formula & case & functional & remark & result \\
\hline
HfO$_{2}$/SiO$_{2}$ gate stack on Si(001) & O atom (bonded to 2 Si at 1.66 to 1.67 Å with an angle of 166°; 5.5 Å from the defect's centre; 2.8 Å into the amorphous SiO2 from the Si/SiO2 interface at the channel's lower face) at an O vacancy (charge 0; 2.6 Å into the amorphous SiO2 from the SiO2/HfO2 interface nearest the channel's lower face) in a stack & PBEsol ΔSCF on HSE06 geometries & atoms' shifts narrowly missed their lab check; one small model of the interface & core-level O 1s binding-energy shift (relative to the same atom without the defect) -0.03 eV; initial-state part of the O 1s shift (relative to the same atom without the defect) -0.02 eV; final-state (screening) part of the O 1s shift (relative to the same atom without the defect) -0.01 eV \\
gaseous butanol (BuOH) & O atom (bonded to H and C), isolated molecule & all-electron r2SCAN ΔSCF on r2SCAN+rVV10 geometries & - & core-level O 1s binding-energy shift (relative to O bonded to 2 H in gaseous H2O) -1.23 eV \\
SiO$_{2}$ on (1-100)-oriented GaN & O atom (bonded to 1 H at 0.97 Å, 1 Si at 1.67 Å and 1 Ga at 2.05 Å; bonded to the added H; 1.0 Å into the amorphous SiO2 from the interface) at an N vacancy with added 2 H (charge +3; 0.3 Å into the amorphous SiO2 from the interface) in a stack & HSE06 ΔSCF & atoms' shifts narrowly missed their lab check; one small model of the interface; atoms move off their sites; the passivant doesn't stay bonded at the defect; a lower structure may be missing & core-level O 1s binding-energy shift (relative to the same atom without the defect) 4.60 eV \\
amorphous ternary oxide containing indium and gallium in a mole ratio of 2 to 1 & O atom (neighbours Ga at 2.02 Å (which has 5 O), Ga at 2.02 Å (5 O), In at 2.11 Å (5 O), In at 2.36 Å (6 O); 3.03 Å from the defect) at an O vacancy (charge 0; the missing O was bonded to 2 In and 2 Ga; nearest metals In at 1.8 Å, Ga at 1.8 Å, In at 2.1 Å, Ga at 2.3 Å and Ga at 3.7 Å) & LAK ΔSCF on r2SCAN geometries & not checked against measurements; a learned potential made the glass & core-level O 1s binding-energy shift (relative to its element's mean in the defect-free film) -0.11 eV \\
Si(001)–HfO$_{2}$ interface & O atom (bonded to 2 Hf at 1.90 to 2.03 Å with an angle of 127°; 4.1 Å from the defect's centre; 2.4 Å into the amorphous HfO2 from the interface) at an O vacancy (charge +1; spin moment 1 μB; 3.2 Å into the amorphous HfO2 from the interface) in a stack & HSE06 ΔSCF & atoms' shifts narrowly missed their lab check; one small model of the interface; the mean of any spin-split line; not converged with the cell's size & core-level O 1s binding-energy shift (relative to the mean line inside the amorphous HfO2 without the defect) 0.15 eV \\
clean Mo(110) & O atom (bonded to C and Si, and to Mo of the surface; one of 2 alike) of intact adsorbed SiPh(OMe)3, coverage 0.65 per nm² & r2SCAN ΔSCF on r2SCAN+rVV10 geometries & not checked against measurements & core-level O 1s binding-energy shift (relative to O bonded to C and Si in gaseous SiPh(OMe)3, after adding the adsorbate-free surface's work function) 0.16 eV; initial-state part of the O 1s shift (relative to O bonded to C and Si in gaseous SiPh(OMe)3, after adding the adsorbate-free surface's work function) 2.66 eV; final-state (screening) part of the O 1s shift (relative to O bonded to C and Si in gaseous SiPh(OMe)3, after adding the adsorbate-free surface's work function) -2.50 eV \\
amorphous In-Ga-Zn oxide (In:Ga:Zn = 1:4:1) & O atom (neighbours Ga at 1.84 Å (which has 4 O), Zn at 1.88 Å (4 O), Ga at 1.93 Å (5 O)), defect-free, quenched sample 4 & r2SCAN ΔSCF & not checked against measurements; a learned potential made the glass & core-level O 1s binding-energy shift (relative to its element's mean in the defect-free film) -0.16 eV \\
clean (100) facet of the cubic polymorph of TaN (distorted structure) & O atom (bonded to C, and to Ta of the surface; one of 2 alike) of intact adsorbed CO2, coverage 0.65 per nm² & PBEsol ΔSCF on r2SCAN+rVV10 geometries & not checked against measurements; the thin slab distorts; the surface is metastable, as it has a lower form; the slab is probably too thin, so it may be 0.4 eV off; a bond of the surface opens & core-level O 1s binding-energy shift (relative to O bonded to C in gaseous CO2, after adding the adsorbate-free surface's work function) -6.69 eV \\
a-Al$_{2}$O$_{3}$-coated a-InGaZn$_{4}$O$_{7}$ & O atom (bonded to 1 H at 0.97 Å and 3 Al at 1.98 to 2.10 Å; bonded to the added H; 1.7 Å into the amorphous Al2O3 from the interface) at an O vacancy with added 2 H (charge +4; 0.1 Å into the amorphous InGaZn4O7 from the interface) in a stack & PBEsol ΔSCF on HSE06 geometries & atoms' shifts narrowly missed their lab check; one small model of the interface; includes a wider rearrangement of the stack; the passivant doesn't stay bonded at the defect & core-level O 1s binding-energy shift (relative to the mean line inside the amorphous Al2O3 without the defect) 2.60 eV; initial-state part of the O 1s shift (relative to the mean line inside the amorphous Al2O3 without the defect) 2.52 eV; final-state (screening) part of the O 1s shift (relative to the mean line inside the amorphous Al2O3 without the defect) 0.08 eV \\
amorphous ternary oxide containing indium and zinc in a mole ratio of 5 to 1 & O atom (of a hydroxyl; neighbours Zn at 2.17 Å (which has 5 O), In at 2.19 Å (5 O), In at 2.34 Å (6 O); H at 0.969 Å; 0.97 Å from the defect) at interstitial H (charge +1; as a hydroxyl; nearest metals Zn at 2.5 Å, In at 2.6 Å, In at 2.6 Å, In at 3.0 Å and Zn at 3.2 Å) & r2SCAN ΔSCF & a learned potential made the glass; without the cell's charged background, about 0.2 eV higher per unit of positive charge & core-level O 1s binding-energy shift (relative to its element's mean in the defect-free film) 2.17 eV \\
amorphous In-Ga-Zn-O (In:Ga:Zn = 1:1:2) & O atom (neighbours Ga at 1.77 Å (which has 4 O), Zn at 1.92 Å (3 O), Zn at 2.01 Å (3 O); 2.58 Å from the defect) at interstitial H (charge -1; as H on metal; nearest metals Zn at 1.7 Å, Zn at 1.8 Å, Zn at 2.8 Å, Zn at 3.0 Å and In at 3.0 Å) & LAK ΔSCF on r2SCAN geometries & not checked against measurements; a learned potential made the glass; usually not the lowest form at this charge; without the cell's charged background, about 0.2 eV higher per unit of positive charge & core-level O 1s binding-energy shift (relative to its element's mean in the defect-free film) -0.91 eV \\
bare wurtzite ZnO(10-10) surface & O atom (in C5HF6O2; bonded to C, and to Zn of the surface; one of 2 alike) of reacted hexafluoroacetylacetone (enol) (split into C5HF6O2 (on Zn) and H (on O)), coverage 0.75 per nm² & r2SCAN ΔSCF on r2SCAN+rVV10 geometries & not checked against measurements; other products may be lower & core-level O 1s binding-energy shift (relative to O bonded to C in gaseous Hhfac) -1.60 eV; initial-state part of the O 1s shift (relative to O bonded to C in gaseous Hhfac) -0.18 eV; final-state (screening) part of the O 1s shift (relative to O bonded to C in gaseous Hhfac) -1.42 eV \\
amorphous Ga2O3 & O atom (neighbours Ga at 1.82 Å (which has 4 O), Ga at 1.88 Å (5 O), Ga at 1.93 Å (4 O); 2.4 Å from the defect) at an O vacancy holding one H (charge -1; as H on metal; the missing O was bonded to 3 Ga; nearest metals Ga at 1.4 Å, Ga at 1.5 Å, Ga at 2.6 Å, Ga at 2.8 Å and Ga at 3.4 Å) & r2SCAN ΔSCF & not checked against measurements; a learned potential made the glass; the structure isn't a minimum in HSE06; metals trap two of the electrons; without the cell's charged background, about 0.2 eV higher per unit of positive charge & core-level O 1s binding-energy shift (relative to its element's mean in the defect-free film) -0.07 eV \\
amorphous In-Ga-Zn oxide (In:Ga:Zn = 1:3:2) & O atom (neighbours Ga at 1.79 Å (which has 4 O), Ga at 1.86 Å (4 O), Ga at 2.02 Å (5 O)), defect-free, quenched sample 6 & HSE06 ΔSCF on r2SCAN geometries & not checked against measurements; a learned potential made the glass & core-level O 1s binding-energy shift (relative to its element's mean in the defect-free film) 0.34 eV \\
amorphous HfO2 on amorphous InGaZnO4 & O atom (bonded to 1 In at 2.14 Å and 3 Hf at 2.21 to 2.40 Å; 1.5 Å into the amorphous HfO2 from the interface) in a stack & PBEsol ΔSCF on HSE06 geometries & atoms' shifts narrowly missed their lab check; one small model of the interface & core-level O 1s binding-energy shift (relative to the mean line inside the amorphous HfO2) 0.59 eV; initial-state part of the O 1s shift (relative to the mean line inside the amorphous HfO2) 0.78 eV; final-state (screening) part of the O 1s shift (relative to the mean line inside the amorphous HfO2) -0.19 eV \\
amorphous In-Ga-Zn-O (In:Ga:Zn = 2:1:2) & O atom (of a hydroxyl; neighbours In at 2.12 Å (which has 6 O), In at 2.17 Å (5 O); H at 0.970 Å; 0.97 Å from the defect) at interstitial H (charge -1; as a hydroxyl; nearest metals In at 2.6 Å, In at 2.6 Å, Zn at 2.8 Å, In at 2.9 Å and Zn at 3.1 Å) & LAK ΔSCF on r2SCAN geometries & a learned potential made the glass; it may ionize in a larger cell; metals trap two of the electrons, and in HSE06 such forms are almost never as stable as charge +1; without the cell's charged background, about 0.2 eV higher per unit of positive charge & core-level O 1s binding-energy shift (relative to its element's mean in the defect-free film) 1.52 eV \\
baddeleyite (zirconia) & strontium-niobium pair (Sr$_{\mathrm{Zr}}$–Nb$_{\mathrm{Zr}}$), charge -1, atom: O with 1 Nb at 1.84 Å, 1 Zr at 2.18 Å and 1 Sr at 2.35 Å, 1.8 Å from the defect & r2SCAN ΔSCF & such values missed their lab check & core-level O 1s binding-energy shift (relative to the same site in the perfect crystal) -0.06 eV; core-level O 1s binding-energy shift (relative to the mean over O's sites in the perfect crystal) -0.29 eV; initial-state part of the O 1s shift (relative to the same site in the perfect crystal) 0.10 eV; final-state (screening) part of the O 1s shift (relative to the same site in the perfect crystal) -0.16 eV \\
clean Ru(0001) & O atom (bonded to C and Ti, and to Ru of the surface; one of 3 alike) of intact adsorbed Ti(OiPr)4, coverage 0.63 per nm² & PBEsol ΔSCF on r2SCAN+rVV10 geometries & not checked against measurements & core-level O 1s binding-energy shift (relative to O bonded to C and Ti in gaseous Ti(OiPr)4, after adding the adsorbate-free surface's work function) 0.47 eV \\
amorphous ternary oxide containing indium and gallium in a mole ratio of 1 to 5 & O atom (of a hydroxyl; neighbours Ga at 1.96 Å (which has 5 O), Ga at 2.20 Å (6 O), In at 2.34 Å (4 O); H at 0.970 Å; 0.97 Å from the defect) at interstitial H (charge -1; as a hydroxyl; nearest metals Ga at 2.3 Å, Ga at 2.7 Å, Ga at 2.7 Å, Ga at 2.7 Å and In at 2.8 Å) & LAK ΔSCF on r2SCAN geometries & a learned potential made the glass; metals trap two of the electrons, and in HSE06 such forms are almost never as stable as charge +1; includes a lasting rearrangement of the glass; without the cell's charged background, about 0.2 eV higher per unit of positive charge & core-level O 1s binding-energy shift (relative to its element's mean in the defect-free film) 1.13 eV \\
ZrO2/SiO2 on Si(001) & O atom (bonded to 2 Si at 1.61 to 1.65 Å with an angle of 148°; 2.2 Å from the defect's centre; 1.1 Å into the amorphous SiO2 from the Si/SiO2 interface at the channel's upper face) at an O vacancy (charge 0; 0.1 Å into the amorphous SiO2 from the Si/SiO2 interface at the channel's upper face) in a stack & HSE06 ΔSCF & atoms' shifts narrowly missed their lab check; one small model of the interface & core-level O 1s binding-energy shift (relative to the mean line inside the amorphous SiO2 on the channel's upper face without the defect) -0.57 eV \\
model 2 of the amorphous SiO$_{2}$/amorphous InGaZnO$_{4}$ heterostructure & O atom (bonded to 2 Ga at 1.90 to 1.94 Å, 1 In at 2.17 Å and 1 Zn at 2.28 Å; 2.9 Å from the defect's centre; 1.7 Å into the amorphous InGaZnO4 from the interface) at an O vacancy with added N (charge -1; 2.2 Å into the amorphous InGaZnO4 from the interface) in a stack & PBEsol ΔSCF on HSE06 geometries & atoms' shifts narrowly missed their lab check; one small model of the interface; includes a wider rearrangement of the stack & core-level O 1s binding-energy shift (relative to the same atom without the defect) -0.61 eV; initial-state part of the O 1s shift (relative to the same atom without the defect) -0.54 eV; final-state (screening) part of the O 1s shift (relative to the same atom without the defect) -0.07 eV \\
wurtzite aluminum nitride & scandium-oxygen pair (Sc$_{\mathrm{Al}}$–O$_{\mathrm{N}}$), charge -1, atom: O with 3 Al at 1.77 to 1.95 Å and 1 Sc at 2.08 Å, part of the defect & PBEsol ΔSCF on r2SCAN geometries & such values missed their lab check & core-level O 1s binding-energy shift (relative to O on N's site at charge +1) -2.83 eV \\
c-indium oxide & oxygen-titanium pair (O$_{\mathrm{i}}$–Ti$_{\mathrm{In}}$), charge +1, on the In site with 6 O at 2.13 to 2.23 Å, atom: O with 1 O at 1.47 Å, 1 Ti at 1.98 Å and 1 In at 2.18 Å, part of the defect & PBEsol ΔSCF on r2SCAN geometries & such values missed their lab check & core-level O 1s binding-energy shift (relative to the perfect crystal) 2.46 eV \\
Al$_{2}$O$_{3}$/SiO$_{2}$ gate stack on Si(001) & O atom (bonded to 2 Si at 1.62 to 1.68 Å with an angle of 132°; 3.5 Å from the defect's centre; 0.8 Å into the amorphous SiO2 from the Si/SiO2 interface at the channel's upper face) at a Si dangling bond (backed by three Si) (charge -1; 0.2 Å into the Si from the Si/SiO2 interface at the channel's upper face) in a stack & HSE06 ΔSCF & atoms' shifts narrowly missed their lab check; one small model of the interface & core-level O 1s binding-energy shift (relative to the same atom without the defect) -0.61 eV \\